formula  space group  case  method  result
CoMgNa2F6  No. 123  -  r2SCAN meta-GGA  maximum site-projected spin moment 2.700 μB
PbInSi  No. 194  P = 0.5 GPa  DFT (PBEsol)  V/N 23.6 Å³ per atom